1. Al2 Mo1 (space group Cmmm), on the lattice of TaAl2: GGA-PBEsol min. optical phonon freq. at Γ (imag. as negative) 131.3 cm^-1
2. Ag4 Hf1 Mg1 (space group Cmmm), at 3 GPa: HSE06 min. optical phonon freq. at Γ (imag. as negative) 32.52 cm^-1
3. Pt1 Ta4 (space group R-3m): GGA-PBEsol min. optical phonon freq. at Γ (imag. as negative) 93.60 cm^-1
4. LaLuCu2O2Te2 (space group P4mm), on the lattice of LaLuCu2O2Se2: MACE-MPA-0+D3(BJ) (machine-learned potential) min. optical phonon freq. at Γ (imag. as negative) 54.62 cm^-1
5. SrCaIn4O8 (space group F-43m), on the lattice of SrCaSc4O8: r²SCAN min. optical phonon freq. at Γ (imag. as negative) 85.63 cm^-1, one-third of the trace of the high-frequency dielectric tensor 3.689, directionally averaged long-wavelength refractive index 1.921, refractive index difference ne − no 0.000
6. F5 Pd1 Rb2 (space group P4/mmm): HSE12s min. optical phonon freq. at Γ (imag. as negative) 46.87 cm^-1
7. Ag2Cu3Al2 (space group C2/m): GGA-PBEsol min. optical phonon freq. at Γ (imag. as negative) 81.33 cm^-1
8. Cu1 In1 Se2 (space group R-3m): HSE06 min. optical phonon freq. at Γ (imag. as negative) 63.30 cm^-1